| compound | case | functional | remark | result |
|---|---|---|---|---|
| amorphous In-Ga-Zn oxide (In:Ga:Zn = 4:1:1) | defect-free | LAK ΔSCF on r2SCAN geometries | such values missed their lab check; a learned potential made the glass | change in the mean binding-energy difference O 1s less Ga 2p (relative to crystalline β-Ga2O3, mean over 4 quenched samples) -0.41 eV; change in the mean binding-energy difference O 1s less Ga 2p (relative to crystalline β-Ga2O3, lowest of 4 quenched samples) -0.51 eV; change in the mean binding-energy difference O 1s less Ga 2p (relative to crystalline β-Ga2O3, highest of 4 quenched samples) -0.27 eV; 1σ dispersion over 4 quenched configurations of the change in the site-averaged BE difference, O 1s minus Ga 2p 0.1 eV; change in the mean binding-energy difference O 1s less In 3d (relative to crystalline In2O3, mean over 4 quenched samples) 0.02 eV; change in the mean binding-energy difference O 1s less In 3d (relative to crystalline In2O3, lowest of 4 quenched samples) -0.07 eV |
| low-density non-crystalline InGaZnO4 (mass density 5.53 g/cm³) | defect-free | LAK ΔSCF on r2SCAN geometries | such values missed their lab check; a learned potential made the glass | change in the mean binding-energy difference O 1s less Ga 2p (relative to crystalline β-Ga2O3, mean over 8 quenched samples) -0.24 eV; change in the mean binding-energy difference O 1s less Ga 2p (relative to crystalline β-Ga2O3, lowest of 8 quenched samples) -0.34 eV; change in the mean binding-energy difference O 1s less Ga 2p (relative to crystalline β-Ga2O3, highest of 8 quenched samples) -0.14 eV; 1σ dispersion over 8 quenched configurations of the change in the site-averaged BE difference, O 1s minus Ga 2p 0.07 eV; change in the mean binding-energy difference O 1s less In 3d (relative to crystalline In2O3, mean over 8 quenched samples) 0.18 eV; change in the mean binding-energy difference O 1s less In 3d (relative to crystalline In2O3, lowest of 8 quenched samples) 0.02 eV |
| amorphous In-Ga oxide (In:Ga = 1:1) | defect-free | LAK ΔSCF on r2SCAN geometries | such values missed their lab check; a learned potential made the glass | change in the mean binding-energy difference O 1s less Ga 2p (relative to crystalline β-Ga2O3, mean over 4 quenched samples) -0.28 eV; change in the mean binding-energy difference O 1s less Ga 2p (relative to crystalline β-Ga2O3, lowest of 4 quenched samples) -0.35 eV; change in the mean binding-energy difference O 1s less Ga 2p (relative to crystalline β-Ga2O3, highest of 4 quenched samples) -0.17 eV; 1σ dispersion over 4 quenched configurations of the change in the site-averaged BE difference, O 1s minus Ga 2p 0.09 eV; change in the mean binding-energy difference O 1s less In 3d (relative to crystalline In2O3, mean over 4 quenched samples) 0.06 eV; change in the mean binding-energy difference O 1s less In 3d (relative to crystalline In2O3, lowest of 4 quenched samples) 0.01 eV |
| amorphous mixed oxide of indium, gallium and zinc in the atomic proportions 2:2:1 | defect-free | LAK ΔSCF on r2SCAN geometries | such values missed their lab check; a learned potential made the glass | change in the mean binding-energy difference O 1s less Ga 2p (relative to crystalline β-Ga2O3, mean over 8 quenched samples) -0.28 eV; change in the mean binding-energy difference O 1s less Ga 2p (relative to crystalline β-Ga2O3, lowest of 8 quenched samples) -0.40 eV; change in the mean binding-energy difference O 1s less Ga 2p (relative to crystalline β-Ga2O3, highest of 8 quenched samples) -0.21 eV; 1σ dispersion over 8 quenched configurations of the change in the site-averaged BE difference, O 1s minus Ga 2p 0.05 eV; change in the mean binding-energy difference O 1s less In 3d (relative to crystalline In2O3, mean over 8 quenched samples) 0.08 eV; change in the mean binding-energy difference O 1s less In 3d (relative to crystalline In2O3, lowest of 8 quenched samples) -0.01 eV |